Computed values

* P63/mmc C(0001) on C2/c SrGa4O7(110): r2SCAN+rVV10 (remark: this method failed a lab check: work of separation) work of separation 0.310 J/m²
* cubic LaSe(100)/rhombohedral BaTiO3(11-20) junction: r2SCAN+rVV10 (remark: this method failed a lab check: work of separation) work of separation 1.36 J/m²
* Pnma Ru4Si3(001) on P63/mmc Ta3AlC2(0001), fit 2: r2SCAN+rVV10 work of separation 4.94 J/m², shortest distance across 2.50 Å, contact potential -0.472 eV
* bcc Ta(100)/orthorhombic Ag3PS4(110) junction: r2SCAN+rVV10 (remark: this method failed a lab check: work of separation) work of separation 3.75 J/m²
* trigonal AgScSe2(10-10)/tetragonal TlInSe2(110) junction: r2SCAN+rVV10 work of separation 0.354 J/m², shortest distance across 3.04 Å, interface dipole 1.02 eV
* tetragonal CdGeAs2(110)/orthorhombic GeS(100) junction: r2SCAN+rVV10 work of separation 0.315 J/m², shortest distance across 3.06 Å, interface dipole 0.0176 eV
* β′-TaRu(111)/trigonal CaMg2As2(10-11) junction: r2SCAN+rVV10 (remark: this method failed a lab check: work of separation) work of separation 2.24 J/m²
* Fm-3m CaSe(100) on Fm-3m HfO2(111): r2SCAN+rVV10 work of separation 0.682 J/m², shortest distance across 2.37 Å, interface dipole -0.440 eV